Task: estimate the r2SCAN+rVV10 result for C10H20O2Si in P-1, triclinic.
Answer: volume 7.8 Å³ per atom

Task: estimate the r2SCAN result for LaAgAu in Immm, orthorhombic.
Answer: colour CIELAB (L*) 80, colour CIELAB (a*) 0.00, colour CIELAB (b*) 7 and colour CIELAB (C*) 7

Task: estimate the r2SCAN result for RhCu2Au in P4/mmm.
Answer: volume 13.6 Å³ per atom

Task: estimate the r2SCAN+rVV10 shifted to the HSE06 gap result for C11H9BrN2O2 in P-1, triclinic.
Answer: refractive index at long wavelengths 1.83, electronic permittivity 3.34, refractive index at 589 nm 1.89, birefringence at long wavelengths 0.544, birefringence at 589 nm 0.634 and Abbe number 17

Q: What does r2SCAN give for Y2AuZn4Al3 in P-4m2, tetragonal?
A: The interband ε2 (0.5 eV) is 57, the interband ε2 (0.75 eV) is 35, the interband ε2 (1 eV) is 24, the interband ε2 (1.25 eV) is 22, the interband ε2 (1.5 eV) is 20 and the interband ε2 (2 eV) is 16.

Task: estimate the HSE06 result for C20H12Cd3N2O12 in P-1.
Answer: calculated band gap 3.66 eV

Task: estimate the r2SCAN+rVV10 result for Cu2ZrSe3 in P2_1/m, monoclinic.
Answer: bulk modulus 33 GPa

Q: What does HSE06 give for C19H14N2O4 in P-1, triclinic?
A: The calculated band gap is 2.16 eV.

Q: What does r2SCAN give for PrCuGa3 in I4mm, tetragonal?
A: The states at the Fermi level per eV per atom of its element (Pr 5d) is 0.53, the states at the Fermi level per eV per atom of its element (Cu 3d) is 0.075, the states at the Fermi level per eV per atom of its element (Ga 4s) is 0.032 and the states at the Fermi level per eV per atom of its element (Ga 4p) is 0.19.

Q: What does r2SCAN give for WMn4Ir in F-43m, cubic?
A: The shear modulus is 117 GPa, the Young's modulus is 291 GPa, the Poisson ratio is 0.25, the density is 13 g/cm³, the hydrostatic bulk modulus is 193 GPa and the universal anisotropy index is 0.00.

Q: What does r2SCAN+rVV10 give for AgCuCdSiTe4 in I-4, tetragonal?
A: The elastic constant (C11) is 69.5 GPa, the elastic constant (C12) is 44.9 GPa, the elastic constant (C13) is 44.4 GPa, the elastic constant (C33) is 64.0 GPa, the elastic constant (C44) is 25.7 GPa and the elastic constant (C66) is 25.4 GPa.

Q: What does r2SCAN give for Sr3Pd7Zn2 in R-3m, rhombohedral?
A: The interband ε2 (3 eV) is 10 and the interband ε2 (5 eV) is 4.7.

Q: What does HSE06 give for Co2PaReO8 in Cmmm?
A: The calculated least direct gap is 2.29 eV and the calculated band gap with spin-orbit coupling is 2.13 eV.

Task: estimate the r2SCAN+rVV10 result for CsGdZnTe3 in Cmcm, orthorhombic.
Answer: mean electron mass 2.50 electron masses

Q: What does r2SCAN give for Sc2PdAl6 in P-3m1?
A: The quadrupole coupling size (Pd) is 21.2 MHz, the highest NQR line (Pd) is 6.36 MHz, the field gradient Vzz (Al) is -0.61 ×10²¹ V/m², the field gradient's asymmetry (Al) is 0.89, the quadrupole coupling size (Al) is 2.17 MHz and the highest NQR line (Al) is 0.583 MHz.

Task: estimate the r2SCAN result for NiPd4Pt in C2/m.
Answer: bulk modulus 193 GPa

Q: What does r2SCAN give for Y4GeCBi in Cmcm?
A: The volume is 25.2 Å³ per atom.

Q: What does r2SCAN give for NH4LaCl4 in I41/a?
A: The hole mass (in the ab plane) is 3.4 m_e and the hole mass (along c) is 0.75 m_e.

Task: estimate the r2SCAN result for Hf4InAlC2 in P-6m2, hexagonal.
Answer: mean Bader charge (Hf) 1.60 e, mean Bader charge (In) -0.93 e, mean Bader charge (Al) -0.90 e and mean Bader charge (C) -2.28 e

Q: What does r2SCAN give for Cu6Au8Ga in R-3, rhombohedral?
A: The volume is 16.2 Å³ per atom.

Task: estimate the r2SCAN result for praseodymium hexaboride in Pm-3m, cubic.
Answer: shear modulus 124 GPa, Young's modulus 304 GPa, Poisson ratio 0.22, density 4.81 g/cm³, hydrostatic bulk modulus 182 GPa and universal anisotropy index 1.4
When it is measured, the density is 4.84 g/cm³ (X-ray density).

Task: estimate the r2SCAN result for LaPt2Zn in Pmmn.
Answer: interband ε2 (0.5 eV) 27, interband ε2 (0.75 eV) 24, interband ε2 (1 eV) 22, interband ε2 (1.25 eV) 25, interband ε2 (1.5 eV) 30 and interband ε2 (2 eV) 20

Q: What does r2SCAN give for FeCo5 in P4/mmm, tetragonal?
A: The wavelength (dip in reflectance) is 400 nm and the reflectance (dip in reflectance) is 56 %.

Q: What does HSE06 give for Sm3AgSiS7 in P6_3, hexagonal (remark: 4f levels left out)?
A: The calculated band gap is 2.64 eV.